{"compound": "PtFe2Ni intermetallic", "space_group": "#166", "method": "PBEsol+DMFT", "largest lasting magnetic moment of any d shell in the paramagnetic regime [μ_B]": 2.481, "largest instantaneous d-shell magnetic moment [μ_B]": 2.732}
{"compound": "titanium zirconium nitride Ti4ZrN4", "space_group": "#87", "system": "same cell size and shape as Hf4ZrN4", "method": "PBEsol+DMFT", "largest lasting magnetic moment of any d shell in the paramagnetic regime [μ_B]": 0.120, "largest instantaneous d-shell magnetic moment [μ_B]": 1.472, "quasi-particle mass in units of the bare band mass": 1.169}